{"compound": "CsTeSe3", "space_group": "#14", "method": "r²SCAN+rVV10", "bulk modulus [GPa]": 19}
{"compound": "Y3Sc intermetallic", "space_group": "#194", "method": "r2SCAN", "volumetric mass density [g cm⁻³]": 4.12, "energy relative to competing phases [meV atom⁻¹]": 23, "E_coh [eV/atom]": 4.07, "total DOS at the Fermi energy [per eV per atom]": 0.86}
{"compound": "GdYAl intermetallic", "space_group": "#62", "method": "r2SCAN", "remark": "the magnetic order is undecided", "maximum magnetic moment on an individual atom [Bohr magnetons]": 7.45, "volume magnetization μ0M [T]": 1.15, "unsigned degree of spin polarisation at EF [%]": 58, "min(E_non-FM) − EFM [meV per magnetic atom]": 2}
{"compound": "Cu3Au-type ScPt3", "method": "r²SCAN+rVV10", "net magnetization [μ_B/atom]": 0.00}
{"compound": "SrIrBe intermetallic", "space_group": "#129", "method": "r²SCAN+rVV10", "modulus of rigidity [GPa]": 20, "Young's modulus E [GPa]": 51}
{"compound": "Dy4CrGa12 intermetallic", "space_group": "#229", "system": "(111) facet", "method": "RPBE", "H adsorption energy (RPBE) [eV]": -0.42}
{"compound": "CuZn2GaTe4 (copper zinc gallium telluride)", "space_group": "#121", "system": "chromium-on-gallium substitution", "method": "r²SCAN, against HSE06's band edges", "donor level below the CBM [eV]": 1.44, "defect acceptor level above the valence band edge [eV]": 0.80, "distance of the deepest charge transition level from the closer band edge [eV]": 0.80}
{"compound": "Y6RuZn5 intermetallic", "space_group": "#65", "method": "r2SCAN", "modulus of rigidity [GPa]": 38, "Young's modulus E [GPa]": 97}
{"compound": "ScWSi", "space_group": "P-62m", "system": "(30-31) surface", "method": "r2SCAN", "surface energy per unit area [J/m2]": 2.15}
{"compound": "Nb5Ge (niobium germanide)", "space_group": "#65", "method": "LDA", "volumetric mass density [g cm⁻³]": 8.93, "energy relative to competing phases [meV atom⁻¹]": 71, "total DOS at the Fermi energy [per eV per atom]": 0.81}
{"compound": "Sr2HfS4 (strontium hafnium sulfide)", "space_group": "#61", "method": "r2SCAN", "bulk modulus [GPa]": 62}
{"compound": "Cu2GeTe2S", "space_group": "#44", "method": "r²SCAN+rVV10", "bulk modulus [GPa]": 65}
{"compound": "W7Mo", "space_group": "Im-3m", "method": "PBEsol", "cell volume per atom [Å3/atom]": 15.7}
{"compound": "Cu2ZnSnSeS3", "space_group": "Cm", "method": "r2SCAN", "calculated electronic band gap [eV]": 0.22}
{"compound": "Sc2VTe4", "space_group": "Cm", "method": "r2SCAN", "maximum magnetic moment on an individual atom [Bohr magnetons]": 2.49, "volume magnetization μ0M [T]": 0.00, "min(E_non-FM) − EFM [meV per magnetic atom]": -21}
{"compound": "tetradymite-type Bi2Te2Se", "space_group": "R-3m", "method": "HSE06", "calculated direct band gap [eV]": 0.50, "calculated SOC-corrected band gap [eV]": 0.33, "experiment": "band gap 0.3 eV, band gap 0.3 eV (n-type)"}
{"compound": "AcAs5 (actinium arsenide)", "space_group": "#11", "system": "(100) facet", "method": "PET-MAD", "E_ads(CH4, molecular) (MLIP energies and geometries) [eV]": -0.45}
{"compound": "LaMg3", "space_group": "Fm-3m", "method": "r2SCAN", "formation energy [eV/atom]": -0.15, "experiment": "formation enthalpy -53.6 kJ/mol"}
{"compound": "Ruddlesden-Popper Ba2ZrO4", "space_group": "I4/mmm", "method": "HSE06", "calculated direct band gap [eV]": 4.78}
{"compound": "ZrBeSi", "space_group": "P63/mmc", "method": "PBEsol", "net magnetization [μ_B/atom]": 0.00}
{"compound": "Sn3Si", "space_group": "P-4m2", "method": "r²SCAN+rVV10", "bulk modulus [GPa]": 54}
{"compound": "Zr2Ti2C3", "space_group": "C2/m", "method": "r2SCAN", "elongation of the equilibrium morphology": 1.01, "Wulff shape flatness": 1.07, "largest {hkl} Wulff area fraction [%]": 61, "weighted surface energy γ̄ (Wulff shape) [J/m2]": 1.966, "formation energy E_f of 5 nm NPs [eV/atom]": -0.691, "sphericity of the Wulff shape": 0.84}
{"compound": "NiNb4S8 (nickel niobium sulfide)", "space_group": "#194", "method": "r2SCAN", "formation energy [eV/atom]": -1.20}
{"compound": "KAg2NbSe4 (potassium silver niobium selenide)", "space_group": "#40", "system": "zirconium-on-niobium substitution", "method": "the study of a defect (r²SCAN+rVV10, against HSE06's band edges, with one trapped carrier's self-interaction removed)", "defect formation energy at mid-gap under the most favorable growth conditions [eV]": 0.47}